In3GaSe3S [#8] was studied in r2SCAN+D3(BJ), where its mean interlayer spacing ⟨d⟩ equals 8.313 angstrom. Within PBE+D3(BJ), Hf2ZrS6 [C2/m] is found to have a mean interlayer spacing ⟨d⟩ of 5.741 angstrom. BiSbSeTe2 [P2/m] was studied in PBE+D3(BJ), where its mean interlayer spacing ⟨d⟩ equals 9.809 angstrom. Bi2Sb2S3Te3 [#8] was studied in PBE+D3(BJ), where its mean interlayer spacing ⟨d⟩ equals 9.839 angstrom. HfSnS4 [#12] was studied in PBE+D3(BJ), where its mean interlayer spacing ⟨d⟩ equals 5.800 angstrom. Within PBE+D3(BJ), MoReS4 [#8] is found to have a mean interlayer spacing ⟨d⟩ of 6.006 angstrom. Within PBE+D3(BJ), BiSb3Te6 [#8] is found to have a mean interlayer spacing ⟨d⟩ of 9.982 angstrom. VSnS4 [#12] was studied in PBE+D3(BJ), where its mean interlayer spacing ⟨d⟩ equals 5.420 angstrom.